Within r2SCAN, the (311) surface of L12 TiCo3 (space group Pm-3m) (4.3 Å film) (remark: doubtful) is found to have an electronic density of states near the Fermi level (within about 0.2 eV) of 0.692 states/eV per atom, a spin polarisation near the Fermi level of -42.40 % and a highest spin magnetic moment among all atomic sites of 1.871 μ_B.
Mo5Ir4Rh(110) (space group P4/mmm) (5.8 Å slab) was studied in HSE06, where its electronic density of states near the Fermi level (within about 0.2 eV) equals 0.775 states/eV per atom.
Within PBEsol, Ru2AgCu3(010) (space group Amm2) (5.0 Å slab) is found to have an electronic density of states near the Fermi level (within about 0.2 eV) of 1.182 states/eV per atom.
Within PBEsol, the (100) surface of Ca2Ni (space group Cmcm) (8.3 Å film) is found to have an electronic density of states near the Fermi level (within about 0.2 eV) of 0.859 states/eV per atom.
Within r2SCAN, YGe(001) (space group I41/amd) (21.3 Å slab) is found to have an electronic density of states near the Fermi level (within about 0.2 eV) of 0.652 states/eV per atom.
Within LDA, PdIn2(111) (space group Fm-3m) (7.3 Å slab) (remark: doubtful) is found to have an electronic density of states near the Fermi level (within about 0.2 eV) of 0.479 states/eV per atom.
VNbO4 (space group Cmm2) was studied in PBEsol, where its electronic density of states near the Fermi level (within about 0.2 eV) equals 0.525 states/eV per atom, its spin polarisation near the Fermi level equals 80.20 % and its highest spin magnetic moment among all atomic sites equals 1.266 μ_B.
ScNbCo2(110) (space group P4/mmm) (8.6 Å slab) was studied in MGGAC, where its electronic density of states near the Fermi level (within about 0.2 eV) equals 0.610 states/eV per atom, its spin polarisation near the Fermi level equals 20.32 % and its highest spin magnetic moment among all atomic sites equals 1.405 μ_B.
SrNiSi2(11-20) (space group R3m) (9.7 Å slab) was studied in PBEsol (remark: doubtful), where its electronic density of states near the Fermi level (within about 0.2 eV) equals 0.502 states/eV per atom.
Within mBEEF, BaInGe (space group P3m1) is found to have an electronic density of states near the Fermi level (within about 0.2 eV) of 0.413 states/eV per atom and a ⟨vF⟩ of 5.934 10⁵ m/s.
Mg3La4Ge (space group P4/mmm) was studied in HSE12s, where its electronic density of states near the Fermi level (within about 0.2 eV) equals 0.798 states/eV per atom.
LaAg2Sn (space group P63/mmc) was studied in PBEsol, where its electronic density of states near the Fermi level (within about 0.2 eV) equals 0.728 states/eV per atom, its Hill-averaged shear modulus GH equals 19.66 GPa, its Young's modulus E in the Hill approximation equals 54.47 GPa, its elastic constant C11 equals 111.8 GPa, its elastic constant C12 equals 81.34 GPa and its elastic constant C13 equals 57.23 GPa.
Within LDA, HfNiGe(010) (space group Pnma) (9.6 Å slab) is found to have an electronic density of states near the Fermi level (within about 0.2 eV) of 0.728 states/eV per atom.
Within vdW-DF3-opt2, ScNiP(010) (space group Pnma) (7.4 Å slab) is found to have an electronic density of states near the Fermi level (within about 0.2 eV) of 0.504 states/eV per atom.
Within HISS, B19 MoRh is found to have an electronic density of states near the Fermi level (within about 0.2 eV) of 0.639 states/eV per atom and a ⟨vF⟩ of 6.424 10⁵ m/s.
LaFeSi3(100) (space group I4mm) (6.2 Å slab) was studied in HSE06, where its electronic density of states near the Fermi level (within about 0.2 eV) equals 0.409 states/eV per atom.
A (001)-oriented surface of coldwellite (Pd3Ag2S) (5.4 Å slab) was studied in r2SCAN, where its electronic density of states near the Fermi level (within about 0.2 eV) equals 0.473 states/eV per atom.
PdNi3B2(110) (space group Fmm2) (3.7 Å slab) was studied in vdW-DF (remark: doubtful: the cells may differ in a second way, such as a distortion that only some of them made, so their differences needn't come from the stated change), where its electronic density of states near the Fermi level (within about 0.2 eV) equals 0.696 states/eV per atom.
Ni4Si(110) (space group I4/m) (11.5 Å slab) was studied in HSE06, where its electronic density of states near the Fermi level (within about 0.2 eV) equals 0.556 states/eV per atom.
RuPtZnAl(110) (space group F-43m) (4.2 Å slab) was studied in PBEsol, where its electronic density of states near the Fermi level (within about 0.2 eV) equals 0.995 states/eV per atom.
Within HSE06, Mg2NiAg(110) (space group P4/mmm) (15.2 Å slab) is found to have an electronic density of states near the Fermi level (within about 0.2 eV) of 0.386 states/eV per atom.
The (001) surface of Ta11Ru (space group Immm) (13.7 Å film) was studied in r2SCAN, where its electronic density of states near the Fermi level (within about 0.2 eV) equals 1.035 states/eV per atom.
NiAu2(001) (space group C2/m) (6.7 Å slab) was studied in PBEsol, where its electronic density of states near the Fermi level (within about 0.2 eV) equals 1.009 states/eV per atom, its spin polarisation near the Fermi level equals -48.01 % and its highest spin magnetic moment among all atomic sites equals 0.367 μ_B.
Within PBEsol, α-Sr2VO4(100) (space group I4/mmm) (3.8 Å slab) is found to have an electronic density of states near the Fermi level (within about 0.2 eV) of 0.453 states/eV per atom, a spin polarisation near the Fermi level of 99.81 % and a highest spin magnetic moment among all atomic sites of 0.744 μ_B.
Within PBEsol, V5WRu4 (space group P4/mmm) is found to have an electronic density of states near the Fermi level (within about 0.2 eV) of 1.173 states/eV per atom, a Hill-averaged shear modulus GH of 101.8 GPa, a Young's modulus E in the Hill approximation of 271.6 GPa, an elastic constant C11 of 396.3 GPa, an elastic constant C12 of 214.6 GPa and an elastic constant C13 of 204.1 GPa.
HfIrGe(11-20) (space group P63mc) (10.6 Å slab) was studied in PBEsol (remark: doubtful: the cells may differ in a second way, such as a distortion that only some of them made, so their differences needn't come from the stated change), where its electronic density of states near the Fermi level (within about 0.2 eV) equals 0.340 states/eV per atom.
Within r2SCAN, Sc2Pt5Zn(100) (space group Pbam) (5.6 Å slab) is found to have an electronic density of states near the Fermi level (within about 0.2 eV) of 0.392 states/eV per atom.
Within WC, PdNiSn2 (space group P-3m1) is found to have an electronic density of states near the Fermi level (within about 0.2 eV) of 0.509 states/eV per atom and a ⟨vF⟩ of 7.246 10⁵ m/s.
Within PBEsol, the (111) surface of Ti3Sb (space group Pm-3m) (9.5 Å film) is found to have an electronic density of states near the Fermi level (within about 0.2 eV) of 1.197 states/eV per atom.
Within r2SCAN, the (311) surface of fcc Ir (space group Fm-3m) (10.4 Å film) is found to have an electronic density of states near the Fermi level (within about 0.2 eV) of 1.083 states/eV per atom.
A (101) thin film of RhAuIn4 (roughly 7 Å in thickness, a {111} face of the cubic parent, outermost indium substituted with thallium) was studied in HISS+SOC (remark: doubtful), where its electronic density of states near the Fermi level (within about 0.2 eV) equals 0.412 states/eV per atom.
AgCuNiSn(010) (space group Ama2) (13.4 Å slab) was studied in HSE06, where its electronic density of states near the Fermi level (within about 0.2 eV) equals 0.339 states/eV per atom.